First-principles data

According to DFT (PBEsol), BaBeS2 (space group P3m1) has a computed E_gap of 1.16 eV.
According to GW (G0W0 from PBE), HgMgS2 (space group P3m1) (-1% uniaxial strain along [0001]) has a computed minimum direct band gap of 1.408 eV.